Compound & Case & Functional & Remark & Result \\
\hline
hydroxylated (101) surface of α-cristobalite SiO$_{2}$, 4.9 OH nm⁻², all single silanols & reaction O-MoCl3(OH)* + H2O → O-MoCl2(OH)2* + HCl (co-reactant's ligand exchange; following O-H* + MoCl5 → O-MoCl4* + HCl and then O-MoCl4* + H2O → O-MoCl3(OH)* + HCl; the grafted Mo is bonded to one O of the surface), 1.63 nm² surface cell & RPBE//r2SCAN+rVV10 & not checked against measurements & E$_{ads}$ before reaction (negative = bound) -0.48 eV; ΔE$_{rxn}$ from the separated reactants to the separated products 0.11 eV; reaction energy at the most stable site found, from separated reactants to separated products 0.09 eV; pre-desorption reaction energy, from separated reactants to adsorbed products -0.03 eV; desorption energy E$_{des}$ (gaseous product) 0.14 eV \\
hydrogen-passivated (2×1) reconstruction of the silicon (001) surface, outside the reaction site & reaction SiH3CH3(g) → SiH3* + CH3* (dissociative adsorption) at the two atoms of one dimer (bare Si and bare Si), 2.36 nm² surface cell & HSE06-D3(BJ)//r2SCAN+rVV10 & not checked against measurements & E$_{ads}$ before reaction (negative = bound) -0.61 eV; energy of the product relative to the separated reactants -2.49 eV \\